Simulation summary

Calculations on the reaction CHC(C)O* + O* → CC(C)O* + OH* on the Mo(321) surface with RPBE//rev-vdW-DF2 yield a transition-state energy relative to the separately adsorbed reactants of 1.94 eV.
With rev-vdW-DF2, we obtain for the reaction Rh(CH2CHCH2)3* + H* → Rh(CH2CHCH2)2* + CH3CHCH2* on the Al/Rh-terminated RhAl(110) surface (remark: this method missed its lab check; the saddle is only one stage's, and another may be higher; DFT didn't follow the whole path) a transition-state energy relative to the separately adsorbed reactants of 0.84 eV.
With rev-vdW-DF2, we obtain for the reaction Ir(CH2CHCHCH2)* + O* → Ir(CH2CHCCH2)* + OH* on the Ir(111) surface (remark: this method missed its lab check) a transition-state energy relative to the separately adsorbed reactants of 1.69 eV.
Calculations on the reaction Ru(C2H5)Cl3* + H* → RuCl3* + C2H6* on the Ru(0001) surface with optB88-vdW//rev-vdW-DF2 (remark: the same calculation in rev-vdW-DF2 missed its lab check; only an estimate, as no saddle converged; further bonds break past the saddle) yield a transition-state energy relative to the separately adsorbed reactants of 0.81 eV.